First-principles data

DFT-r2SCAN gives Va_Ba⁰ in Nb14Ba4O23 (Cmmm) (Ba-rich) an unrelaxed defect formation energy of 4.98 eV and a change in total magnetization of 0.0 μ_B.